Simulation summary

## O7 Os1 Sr3 Zr1 in I4mm
r²SCAN+rVV10 results
remark: doubtful: it includes the strain energy of another functional's geometry
formation energy: -2.8 eV/atom

## Nb1 Pt1 Se2 Te2 in P2/m
rSCAN results
remark: doubtful: it includes the strain energy of another functional's geometry
formation energy: -0.4 eV/atom

## NaLaRu2O6 in P4/mmm
SevenNet-l3i5 (machine-learned potential) results
formation energy: -1.6 eV/atom

## O6 Si2 Ti1 in C222
MACE-MPA-0 (machine-learned potential) results
formation energy: -3.0 eV/atom

## ordered Mg0.5Zn0.5Se in P3m1
PBEsol results
formation energy: -0.9 eV/atom

## WO2 in R3m
rVV10 results
formation energy: -2.0 eV/atom
expt.: WO2 (monoclinic, P21/c): formation enthalpy -589.5 kJ/mol (298 K)

## F9 Li1 Ni2 Pb1 in C2/c
PBE+U results
formation energy: -2.3 eV/atom

## CdCu3S3Se in Amm2
PET-MAD-S 1.6 (machine-learned potential) results
formation energy: -0.3 eV/atom

## Al2 C4 Ti3 W3 in P3m1
PBEsol results
remark: doubtful: it includes the strain energy of another functional's geometry
formation energy: -0.5 eV/atom

## Ti2Mo2SeTe7 in P3m1
SevenNet-l3i5 (machine-learned potential) results
remark: doubtful: it includes the strain energy of another functional's geometry
formation energy: -0.5 eV/atom

## S3 Se1 W1 Zr1 in P3m1
PET-OMAD-S (machine-learned potential) results
remark: doubtful: it includes the strain energy of another functional's geometry
formation energy: -1.0 eV/atom

## In1 N2 P1 in P3m1
SevenNet-l3i5 (machine-learned potential) results
remark: doubtful: it relaxed to a cell whose proportions differ from the given one's by over 8%
formation energy: 0.5 eV/atom